MACE-MPA-0 (machine-learned potential) predicts that Co1 Ni3 Sn4 (#10) (remark: without LO-TO splitting) has an ω_max(Γ) of 236 cm⁻¹.
DFT-LDA gives Bi2 Co2 Ti1 Zr1 (#115) a Debye temperature (elastic) of 310.2 K.
PET-OMAD-S (machine-learned potential) gives Al1 In6 N7 (#119) a Hill-averaged shear modulus G_H of 55.26 GPa, a Hill Young's modulus E_H of 146.4 GPa, a C11 of 231.1 GPa, a C12 of 67.71 GPa, a C13 of 118.4 GPa and a C33 of 178.9 GPa.
PET-OMAD-S (machine-learned potential) gives Br1 Cs3 I2 (#123) a frequency of the lowest Γ-point optical mode (negative values denote imaginary frequencies) of 26.34 cm⁻¹.
MACE-MPA-0 (machine-learned potential) gives Sr2HfTiO6 (P4/m) (-1.5% biaxial strain in the (001) plane) a volume per atom of 13 Å^3/atom.
DFT (PBEsol) gives Lu1 O8 Sc1 Ta2 (#3) a calculated bandgap of 4.0 eV.
PET-OMat-S+D3(BJ) (machine-learned potential) gives S1 Se1 Zn2 (#115) (remark: without LO-TO splitting) an ω_max(Γ) of 287 cm⁻¹.
DFT-LDA gives Ge1 Lu1 Nb1 O8 Si1 (#119) a C44 of 94.21 GPa, a ν_VRH of 0.312, an aggregate compressional wave velocity V_P of 7.495 km/s, a polycrystalline transverse sound velocity of 3.919 km/s and a Debye temperature (elastic) of 587.9 K.
PBE+D3(BJ) predicts that TaW3S6Te2 (P3m1) (-0.75% uniaxial strain along [1-100]) has an average transverse strain of 0.216 %.
DFT (PBE) gives Sn2Ge3SiN8 (C2) (+1.2% biaxial strain in the (001) plane) an energy relative to the unstrained structure of 3.508 meV atom⁻¹ and an avg. in-plane stress (+ = tension) of 3.881 GPa.
PET-OMAD-S (machine-learned potential) gives Sc3C2Cl (P-3m1) a Hill-averaged shear modulus G_H of 71.12 GPa, a Hill Young's modulus E_H of 172.6 GPa, a C11 of 229.5 GPa, a C12 of 54.93 GPa, a C13 of 43.91 GPa and a C33 of 170.8 GPa.
DFT (r2SCAN) predicts that M'-type lutetium tantalate (+1% uniaxial strain along [010]) has a CBM effective mass of 2.10 m0.